When HgZn2SSe2 (I-4m2) is calculated with DFT-PBEsol, the ΘD (elastic) is 227.2 K.